Computed values

hybrid DFT (HSE06) run on silver interstitial close to the amorphous Al₂O₃/amorphous InGaZn₄O₇ interface, 0.1 Å deep in a-InGaZn₄O₇ from interface 1, 4 O bonded in charge state +3, 4 O + 1 Zn bonded in charge state +1 (remark: one site in one model; its depth differs with its charge; this method missed its lab check) finished: isotropic Ag-107 hyperfine coupling constant of the atom with the largest spin density, charge state +2 = 146.8 MHz